Q: What does r²SCAN+rVV10 give for a slab model of the orthorhombic Pca21 ZrO2 (100) surface (free-standing, 6 cation layers) (polar axis c, with 1 × (O replaced by NH) on each face per 26 Å² cell) (remark: not checked against measurements; sensitive to the arrangement of H)?
A: The magnitude of the vacuum-level step across the film is 0.00 eV and the Δ(E_vac − E_VBM) relative to the bare film (bulk VBM, mean of the two faces) is -1.02 eV.

Task: estimate the binary-encounter-Bethe (BEB) theory on Hartree-Fock orbitals with an ωB97M-V threshold result for gaseous CuCl(PMe3) (name: chloro(trimethylphosphine)copper) (remark: not checked against measurements; its ionization threshold is unsure; Hartree-Fock's electronic state may differ from DFT's).
Answer: total electron-impact ionization cross section at 70 eV 17.1 Å², total electron-impact ionization cross section at 100 eV 17.0 Å², total electron-impact ionization cross section at 200 eV 14.2 Å², total electron-impact ionization cross section at 500 eV 8.80 Å² and total electron-impact ionization cross section at 1000 eV 5.49 Å²

Task: estimate the ωB97M-V/SMD//B3LYP-D4 result for the second intermediate in the aqueous cleavage of the Si-O bond of SiF3-OSi(OSiH3)3 (a cluster model of SiO2) by HF with H3O⁺ (3 further explicit waters, etchant at 1 mol/L, its parts already together, associative path; at this point: adduct).
Answer: Wiberg bond order between the central Si and the leaving O 0.51, charge of the central Si in Knizia's intrinsic atomic orbital scheme 1.99 e and q_IAO(leaving O) -0.97 e

Task: estimate the ωB97M-V//ωB97X-D3(BJ) result for the gas-phase dissociation BiO⁺ → Bi + O⁺ (remark: not checked against measurements).
Answer: D(0 K) 9.07 eV

Q: What does LC-ωPBE-D3(BJ)/SMD//B3LYP-D4 give for OH⁻-mediated V–O bond scission in the V2O5 model cluster VO(OH)2-OVO(OH)2 in water (3 further explicit waters, etchant at 1 mol/L, hydrolysis) (remark: this method missed its lab check; includes the metal's uptake of water; the metal may hold too few waters; forms with a further bridge, which can be much lower, were left out)?
A: The G_rel of the reactant complex (RC) at 25 °C, with the infinitely separated reactants set to zero is -55.7 kJ/mol, the free energy change from the separate reactants to the V-O bond-breaking transition state at 25 °C is -16.2 kJ/mol and the Gibbs free energy change from the separated reactants to the product complex at 25 °C is -30.9 kJ/mol.

Task: estimate the HSE06 on r²SCAN+rVV10 geometries result for an SnS-type monolayer of GeS (at -2% strain along the zigzag axis with the other axis held, relaxed from a polar start) (remark: not checked against measurements).
Answer: VBM at Γ relative to the vacuum level above -5.546 eV and vacuum-aligned CBM at fractional position 0.78 along Γ→Y (top-side vacuum reference) -3.219 eV

Q: What does ωB97M-V/SMD//B3LYP-D4 give for the second transition state in the aqueous cleavage of the Sn-O bond of Sn(OH)3-OSn(OH)3 (a cluster model of SnO2) by F⁻ (3 further explicit waters, etchant at 1 mol/L, a path on which the metal first binds the new group; at this point: Sn-O breaks)?
A: The Wiberg bond order between the central Sn and the leaving O is 0.07, the charge of the central Sn in Knizia's intrinsic atomic orbital scheme is 1.98 e and the q_IAO(leaving O) is -0.72 e.

Q: What does r²SCAN-D4//ωB97X-D3(BJ) give for the gas-phase electron-impact dissociative ionization e + MoF3(NH2) → MoF3⁺ + NH2 + 2e (remark: not checked against measurements)?
A: The thermochemical onset at 0 K is 12.25 eV.

Q: What does CCSD(T)//PBE0-D3(BJ) give for the gas-phase reaction AlMe2Ph → AlMe2 + Ph (remark: not checked against measurements)?
A: The bond dissociation energy at 298 K (as an enthalpy) is 394.1 kJ/mol.

Task: estimate the r²SCAN+rVV10//rev-vdW-DF2 result for CCHCCHCHCHCO(a) → CCHCHCHCCHC(a) + O(a) on the Rh(111) facet (remark: the same calculation in rev-vdW-DF2 missed its lab check; the slab's lower magnetic state isn't used).
Answer: barrier height from the adsorbed reactant to the transition state 1.66 eV

Task: estimate the HISS result for (O2)_i in amorphous In–Ga–Zn–O (In:Ga:Zn = 1:1:4) (at a site beside a void where it rests at charge 0 as a triplet O2 molecule, with O bonded to Zn at 2.48 Å, and O bonded to no metal) (remark: a learned potential made the glass; not checked against measurements, and a related check on crystals missed; one site in one model).
Answer: E_c − ε(0/−2) 1.07 eV, E_c − ε(0/−1) 1.11 eV and E_c − ε(−1/−2) 1.04 eV

Task: estimate the r²SCAN+rVV10 result for AlMe2Cl adsorbed on Si0.5Ge0.5(100)-(2×1), with one H on each dimer atom (coverage 0.82 per nm², intact) (remark: one random arrangement of the alloy).
Answer: substrate deformation energy E_def,sub 0.07 eV, deformation energy of the adsorbate 0.11 eV, interaction energy between the deformed adsorbate and the deformed surface -0.82 eV and E_ads,nl (nonlocal dispersion part of the adsorption energy) -0.31 eV

Task: estimate the r²SCAN+rVV10 result for a neutral As atom on Si's site in hydrogen-terminated 4H-SiC(000-1) surface (0.98 nm² cell) (remark: a state is metallic, and so sensitive to the k-mesh; charges from the smooth valence density).
Answer: Bader charge of the As atom (in the fourth atomic layer) 1.36 e and Bader charge of the As atom (in the sixth atomic layer) 1.33 e

Q: What does PBE0-D3(BJ)/SMD//B3LYP-D4 give for the aqueous cleavage of the Ti-N bond of Ti(OH)3-NHTi(OH)3 (a cluster model of the oxidised surface of a nitride of Ti) by NH2OH (by its O) (3 further explicit waters, etchant at 1 mol/L, a path on which the metal first binds the new group) (remark: this method missed its lab check; rough, as its top isn't a saddle; the metal has fewer neighbors than in many solids, so may react far more easily than its film; the metal may hold too few waters; ωB97M-V's barriers on metals are below measured ones; forms with a further bridge, which can be much lower, were left out)?
A: The maximum Gibbs energy rise from the reactants or any minimum to a later transition state at 25 °C is 35.0 kJ/mol and the decadic logarithm of the Eyring–Polanyi rate per bond in s⁻¹ at 25 °C with etchant at 1 mol dm⁻³ is 6.7.

Q: What does ωB97X-D3(BJ) give for the gas-phase abstraction Mo(N(CH3)2)4 + H → Mo(CH3NCH2)(N(CH3)2)3 + H2?
A: The entropy change from separated reactants to the transition state on the doublet potential energy surface at 298 K and 1 bar is -118.1 J/(mol K) and the ZPE(TS) − ΣZPE(isolated reactants) for the doublet path is 17.2 kJ/mol.

Q: What does r²SCAN+rVV10//rev-vdW-DF2 give for the reaction RuO* → Ru* + O* on Ru(10-15) (remark: the same calculation in rev-vdW-DF2 missed its lab check)?
A: The barrier height from the adsorbed reactant to the transition state is 0.87 eV.

Task: estimate the PBEsol (partly with r²SCAN force constants) + T-matrix and Boltzmann transport result for interstitial Li in 4H-SiC [P63mc] (4H polytype, charge +1, no free-carrier scattering, 1e20 defects/cm³, averaged over directions) (remark: the same calculation in r2SCAN missed its lab check on dopants that give free carriers; the defect's scattering is probably a little low).
Answer: suppression of the phonon thermal conductivity at room temperature 19 % and increase in thermal resistivity at room temperature 0.55 m K/kW

Task: estimate the DFT-r2SCAN result for an In atom (bonded to 6 O at 2.15 to 2.34 Å) in a-In-Ga-O (cation ratio In:Ga = 3:1) (defect-free, quenched sample 4) (remark: such values missed their lab check, which had only other elements; a learned potential made the glass).
Answer: indium-115 quadrupolar coupling C_Q -163 MHz and asymmetry parameter η of the electric field gradient tensor 0.86

Q: What does HSE06 on r²SCAN geometries give for a Ga atom (with a share of the trapped electrons; neighbours O at 1.88, 1.91 and 1.91 Å; nearest metal In at 2.60 Å; 4.47 Å from the defect) at interstitial H (charge -1; as a hydroxyl; nearest metals Zn at 2.4 Å, In at 2.7 Å, Ga at 2.7 Å, Zn at 2.7 Å and In at 2.8 Å) in amorphous multicomponent oxide with In, Ga and Zn cations in a mole ratio of 1:3:2 (remark: such values missed their lab check; a learned potential made the glass; metals trap two of the electrons, and in HSE06 such forms are almost never as stable as charge +1; includes a lasting rearrangement of the glass)?
A: The ⁷¹Ga quadrupole coupling constant (C_Q) is -13.7 MHz and the asymmetry parameter η of the electric field gradient tensor is 0.59.

Q: What does PBEsol + non-self-consistent spin-orbit coupling on rescaled r²SCAN geometries give for a free-standing 0.22 nm thick (110) film of Mo [Im-3m] (1 atomic layer) (remark: the relaxation wasn't fully converged; functionals differ widely on its moments)?
A: The g(E_F), electronic density of states per atom at the Fermi level is 2.10 states/(eV atom).

Task: estimate the HSE06 on r²SCAN+rVV10 geometries result for Nb-doped 2H-WSe2 (P63/mmc) with 4.17% of W sites substituted (6.7×10²⁰ cm⁻³) (bulk layered crystal, periodic array of neutral dopants, at the undoped r2SCAN+rVV10 lattice, no spin-orbit coupling) (remark: this method missed its lab check; the sampled k-points may miss some valleys).
Answer: optical effective mass m*_opt of the dopant-free host with as many holes and a uniform neutralizing background 0.757 m_e and unscreened plasmon energy of the undoped host at matched hole density in a homogeneous neutralizing background 1.11 eV

Q: What does DFT-r2SCAN give for an In atom (bonded to 5 O; 2.76 Å from the defect) at an O vacancy (charge +2; the missing O was bonded to 1 In, 1 Ga and 1 Zn; nearest metals Zn at 2.4 Å, Ga at 2.7 Å, In at 2.8 Å, Zn at 3.2 Å and Zn at 3.3 Å) in amorphous multicomponent oxide with In, Ga and Zn cations in a mole ratio of 5:1:6 (remark: such values missed their lab check, which had only other elements; a learned potential made the glass)?
A: The indium-115 quadrupolar coupling C_Q is 307 MHz and the asymmetry parameter η of the electric field gradient tensor is 0.35.

Task: estimate the ωB97X-D3(BJ) result for gaseous HfO(OH)2 (name: dihydroxooxohafnium).
Answer: energy of zero-point vibrations 0.770 eV, lowest harmonic frequency 88 cm⁻¹ and highest ν_harm 3976 cm⁻¹

Task: estimate the r²SCAN-D4//ωB97X-D3(BJ) result for the gas-phase ion-pair formation e⁻ + BEt2 → BEt⁺ (rearranged) + C2H5⁻ + e⁻ (remark: not checked against measurements).
Answer: thermochemical onset at 0 K 11.70 eV